Simulation summary

monoclinic zirconium(IV) oxide (space group #14), complex of a Ta-for-Zr substitution and H in an interstitial position, charge +1, spin 1/2, about C1 symmetry, nucleus: O with 1 Ta at 2.09 Å and 3 Zr at 2.17 to 2.28 Å, 2.09 Å from the atom with the most spin; HSE06 (remark: this charge is never the stable one); Fermi contact hyperfine coupling a_iso of ¹⁷O -0.48 MHz; ¹⁷O dipolar hyperfine coupling T (A∥ = a_iso + 2T) -7.33 MHz; CQ(¹⁷O) -1.27 MHz; asymmetry of the EFG tensor 0.60; net spin within the atom's Voronoi cell 0.061 electrons; p-orbital spin population in the atom's PAW sphere 0.021 electrons
o-hafnium(IV) oxide (space group #29), complex of a F-for-O substitution and a Mg-for-Hf substitution, charge 0, spin 1/2, on the O site with 3 Hf at a mean 2.10 Å, about C1 symmetry, nucleus: O with 2 Hf at 2.00 to 2.09 Å and 1 Mg at 2.16 Å, 2.62 Å from the atom with the most spin; DD-PBE0 on HSE06 geometries (remark: this charge is never the stable one; the electron may be partly the host's own); Fermi contact hyperfine coupling a_iso of ¹⁷O -9.29 MHz; ¹⁷O dipolar hyperfine coupling T (A∥ = a_iso + 2T) -9.40 MHz; CQ(¹⁷O) -1.20 MHz; net spin within the atom's Voronoi cell 0.054 electrons
corundum (aluminum(III) oxide), complex of a Ca-for-Al substitution and the O vacancy, charge 0, spin 1/2, about C1 symmetry, nucleus: O with 4 Al at 1.91 to 1.97 Å, 4.22 Å from the atom with the most spin; PBEsol on HSE06 geometries; Fermi contact hyperfine coupling a_iso of ¹⁷O -27.5 MHz; ¹⁷O dipolar hyperfine coupling T (A∥ = a_iso + 2T) -4.16 MHz; CQ(¹⁷O) 2.73 MHz; net spin within the atom's Voronoi cell 0.034 electrons